At the r²SCAN level, Mo12Fe12C5 [F-43m] shows a bulk modulus of 220 GPa.
According to r²SCAN, triclinic Ti₃RuGa₂Ge₃ [P1] has a density of 6.82 g/cm³, an energy above competing phases of 47 meV/atom, a cohesive energy of 4.73 eV/atom and a states at Fermi level of 0.38 per eV per atom.
According to r²SCAN, monoclinic ScSiBO₅ [P2₁/c] has a calculated band gap of 4.76 eV.
According to r2SCAN+U+rVV10, orthorhombic Ta₂VO₇ [Pnna] has a volume of 11.2 Å³/atom.